First-principles data

compound & space group & method & calculated E_gap [eV] \\
\hline
Sn5Mn3Cl16 & P1 & r²SCAN+U+rVV10 & 3.0 \\
Cd2K3SbO6 & C2/m & HSE & 3.3 \\